Calculated properties

ZrPO4 (I41/amd)
functional: r2SCAN
magnetization M: 0.00 Bohr magnetons per atom